compound	symmetry	functional	remark	E$_{mix}$ (ref. FePt$_{4}$Ni$_{3}$ and FePt$_{4}$Co$_{3}$, both P$\bar{4}$m2) [meV per atom]
FePt4Co2Ni	P-4m2	DFT-LDA	doubtful: it includes the strain energy of another functional's geometry	0.296